crystal, symmetry, theory, result
ScHfNi10, Pmmm, r²SCAN+SOC, magnetic anisotropy constant 0.22 MJ/m³; magnetic anisotropy energy 0.021 meV per magnetic atom; magnetic anisotropy field 2.1 T; magnetic hardness parameter 2.02; bound on the energy product 14 kJ/m³
RbGdW2O8, C2/c, r²SCAN+SOC, magnetic anisotropy constant 0.0057 MJ/m³; magnetic anisotropy energy 0.0058 meV per magnetic atom
Fe3Pd4Au, Pmma, r²SCAN+SOC, magnetic anisotropy constant 0.12 MJ/m³; magnetic anisotropy energy 0.028 meV per magnetic atom; magnetic anisotropy field 0.26 T; magnetic hardness parameter 0.34; bound on the energy product 178 kJ/m³
K2RaMnV2O8, P-3m1, r²SCAN+SOC, magnetic anisotropy constant -0.012 MJ/m³; magnetic anisotropy energy -0.016 meV per magnetic atom
Sr2MnPd3Ge4, P-4m2, r²SCAN+SOC, magnetic anisotropy constant 0.098 MJ/m³; magnetic anisotropy energy 0.12 meV per magnetic atom
YSc2Ni9, R-3m, r²SCAN+SOC, magnetic anisotropy constant -0.33 MJ/m³; magnetic anisotropy energy -0.036 meV per magnetic atom
Mn3Pd3Au2, Pmmm, r²SCAN+SOC, magnetic anisotropy constant 0.46 MJ/m³; magnetic anisotropy energy 0.12 meV per magnetic atom; magnetic anisotropy field 2.5 T
Ca2MnNi4Ge3, P-4m2, r²SCAN+SOC, magnetic anisotropy constant 0.038 MJ/m³; magnetic anisotropy energy 0.038 meV per magnetic atom